First-principles data

## InGa2Al3As6 (#156), under biaxial strain of +3% in the (0001) plane
r2SCAN results
lowest optical-branch frequency at the BZ center (negative for an imaginary mode): 36.53 cm⁻¹

## TiRh2Al3 (P4/mmm), +1.5% biaxial strain in the (001) plane, other dimensions held
PET-OMat-S (machine-learned potential) results
remark: without LO-TO splitting
highest Γ-point phonon frequency: 353 cm⁻¹